Compound, Symmetry, Theory, Result
Mo3Ni, Pm-3n, HSE, bulk modulus 276 GPa
HgCd2ZnTe4, I-4, GGA-PBEsol, elastic tensor component C13 37.00 GPa; elastic tensor component C33 56.37 GPa; elastic tensor component C44 22.46 GPa; VRH Poisson's ratio 0.335; longitudinal sound speed in the polycrystalline material 3.192 km s⁻¹; polycrystalline transverse sound velocity 1.589 km s⁻¹
Y3CuAl3Sn2, P-62m, MS-B86bl, formation energy -0.62 eV/atom
Ni2Ga2Al, P-3m1, SOGGA, density of states within about 0.2 eV of the Fermi energy 0.270 states/eV per atom